First-principles data

Cd2HgZn2Se5 [Cm] | PBE | E_form: -0.6 eV per atom
NiSi, slab model of the (010) surface, about 8 Å thick, with Pt for the outermost Ni | PBE | calculated bandgap: 0.0 eV
dhcp Al [P6_3/mmc, no. 194], (0001) surface plane, 7.1 Å film | PBEsol | mean distance to the closest neighbouring atom: 2.824 Å | slab thickness between the outermost nuclei: 4.703 Å | shortest interatomic distance: 2.824 Å
2-MnP4 [P-1, no. 2] | r2SCAN (remark: doubtful: it includes the strain energy of another functional's geometry) | E_form: -0.3 eV per atom
Au3CuSn4 [P-3m1], As substituting for Sn (next to 3 Au and 3 Cu), 1 in 16 | PBE (remark: doubtful) | ΔE_sub: 0.6 eV
AgAlSSe [Cc] | PBE | calculated bandgap: 1.4 eV
MnP-type PdSi [Pnma, no. 62], (001) surface plane, 12.2 Å film | PBE | work function φ: 4.6 eV
δ′-Ti2N | PBEsol | D(E) averaged from about 0.4 eV below to about 0.4 eV above E_F: 0.464 states/eV per atom